{"formula": "melt-quenched amorphous InGaZnO4 (quench rate 3 K/ps)", "case": "In atom (neighbours O at 2.14, 2.15, 2.18, 2.22, 2.31 and 2.52 Å; nearest metal Zn at 3.03 Å; 2.76 Å from the defect) at interstitial H (charge 0; as H on metal; nearest metals In at 2.0 Å, Ga at 2.1 Å, Ga at 2.7 Å, Ga at 2.7 Å and In at 2.8 Å)", "xc": "HSE06 on r2SCAN geometries", "remark": "a learned potential made the glass; the structure isn't a minimum in HSE06; this form is never the stable one in HSE06", "net s spin on the atom (in its PAW sphere) [electrons]": -0.002, "net p spin on the atom (in its PAW sphere) [electrons]": -0.002, "net d spin on the atom (in its PAW sphere) [electrons]": 0.000}